indium(III) arsenide, chlorine incorporated on the arsenic sublattice, charge state +2, free-carrier scattering neglected by r²SCAN + T-matrix and Boltzmann transport (remark: this method missed its lab check on dopants that give free carriers; the defect's scattering is probably a little low; the host's gap nearly or wholly closes in this functional) => critical defect concentration for a 10% drop in κL at room temperature 4e+18 cm^-3, critical defect concentration for a 50% drop in κL at room temperature 7.3e+19 cm^-3